DFT results

vdW-DF-C09 run on Rb4Au2SbBi (space group Amm2), Mn substituting for Au, 1 in 8 finished: net spin magnetic moment per cell = 4 μ_B, largest atomic spin magnetic moment = 3.961 μ_B
vdW-DF-cx run on delafossite CuYO2 (space group No. 166), rhodium at the copper position (Rh_{Cu}), 14.3% Rh doping finished: net spin magnetic moment per cell = 2 μ_B
vdW-DF run on H4MnPO5F (space group No. 2), neutral oxygen vacancy (V_{O}) (site 5 of 5), calculated in a cell of 24 atoms finished: net spin magnetic moment per cell = 10 μ_B, largest atomic spin magnetic moment = 4.565 μ_B
DFT (PBEsol) run on In2MnZr2S6 (space group C2/m), Zn substituting for In, 1 in 6 (remark: not the ground state) finished: net spin magnetic moment per cell = 14.04 μ_B, largest atomic spin magnetic moment = 4.071 μ_B